Si4CSn3 (Pm, no. 6), uniaxial [100] strain of +2.4%, laterally clamped | PBEsol | electronic density of states near the Fermi level (within about 0.2 eV): 0.214 states/eV per atom | strain-induced change in total energy: 3.946 meV/atom | uniaxial tensile stress (negative in compression): 2.561 GPa
SnWO3, two-dimensional structure | WC | electronic density of states near the Fermi level (within about 0.2 eV): 0.552 states/eV per atom
HfZrNi2Si4 (Pm, no. 6) | PBEsol | electronic density of states near the Fermi level (within about 0.2 eV): 0.280 states/eV per atom
WRuP2I2 (P-6m2, no. 187) | r2SCAN | electronic density of states near the Fermi level (within about 0.2 eV): 0.781 states/eV per atom